Simulation summary

compound  symmetry  system  functional  formation energy [eV per atom]  measured
SrV<sub>4</sub>O<sub>9</sub> (strontium vanadium oxide)  P4/n  -  DFT-HSE06  -2.77  -
ZrHg3  Pm-3m  -  DFT-PBEsol  -0.20  -
BaHf(PO<sub>4</sub>)<sub>2</sub>  C2/m  -  r2SCAN+rVV10  -3.14  -
Nb3N2  Immm  -  DFT-r2SCAN  -1.07  -
GdHfRh2  Fm-3m  -  DFT-r2SCAN  -0.76  -
NiPdTe (nickel palladium telluride)  P2<sub>1</sub>/m  spin polarization neglected  DFT-r2SCAN  -0.17  -
Cr2SnTeO8  Cmmm  -  r2SCAN+U  -1.88  -
BaAuO<sub>2</sub> (barium gold oxide)  C2/m  -  DFT-r2SCAN  -1.63  -
intermetallic Ba<sub>2</sub>CuCd  P6<sub>3</sub>/mmc  -  vdW-DF-cx  -0.12  -
Pd<sub>3</sub>Te<sub>8</sub> (palladium telluride)  R-3  -  r2SCAN+rVV10  -0.25  -
SmAlO3  Pnma  -  DFT-r2SCAN  -3.61  formation enthalpy -1790 kJ/mol (perovskite, 298 K)
TiMnAs (titanium manganese arsenide)  P-62m  -  r2SCAN+rVV10  -0.77  -
intermetallic ZrNiAl  P-62m  -  DFT-r2SCAN  -0.68  -
Sr2AgZn7  P-4m2  -  DFT-r2SCAN  -0.23  -
Ga<sub>4</sub>GeSb<sub>2</sub>Se  I-4  -  DFT-r2SCAN  -0.28  -
Zr<sub>5</sub>Al<sub>3</sub>C (zirconium aluminum carbide)  P6<sub>3</sub>/mcm  -  DFT-PBEsol  -0.54  -